{"compound": "CaYZn4", "space_group": "F-43m", "method": "GGA-PBEsol", "density of states within about 0.2 eV of the Fermi energy [states/eV per atom]": 0.437, "Voigt–Reuss–Hill shear modulus [GPa]": 40.83, "E_Hill [GPa]": 101.7, "elastic stiffness constant C11 [GPa]": 114.3, "elastic stiffness constant C12 [GPa]": 42.74, "elastic stiffness constant C44 [GPa]": 44.60}
{"compound": "VFe4AlSn2", "space_group": "R-3m", "method": "DFT-LDA", "density of states within about 0.2 eV of the Fermi energy [states/eV per atom]": 0.503}
{"compound": "Cu2Sn2AsBiSb2", "space_group": "C2", "method": "r2SCAN meta-GGA", "density of states within about 0.2 eV of the Fermi energy [states/eV per atom]": 0.145}
{"compound": "Hf2CN", "space_group": "Pmma", "method": "HSEsol", "density of states within about 0.2 eV of the Fermi energy [states/eV per atom]": 0.357}
{"compound": "Mg2Sc6C", "space_group": "Fm-3m", "method": "MS1", "density of states within about 0.2 eV of the Fermi energy [states/eV per atom]": 0.968}
{"compound": "Ti2Pt2NiCuZn2", "space_group": "P-4m2", "method": "vdW-DF3-opt1", "density of states within about 0.2 eV of the Fermi energy [states/eV per atom]": 0.750}
{"compound": "NiAs-type ScTe", "space_group": "P63/mmc", "system": "(11-20) in-plane biaxial strain of +1%", "method": "OFR2", "density of states within about 0.2 eV of the Fermi energy [states/eV per atom]": 0.797, "average Fermi velocity [10⁵ m/s]": 3.036, "energy difference ΔE with respect to the unstrained lattice [meV/atom]": 1.887, "mean in-plane stress (negative in compression) [GPa]": 1.224}
{"compound": "BCo2Ga2La", "space_group": "P4/mmm", "method": "r²SCAN-L", "density of states within about 0.2 eV of the Fermi energy [states/eV per atom]": 0.448, "spin polarization near the Fermi level [%]": 42.14, "largest local spin magnetic moment μ_spin [Bohr magnetons]": 0.758}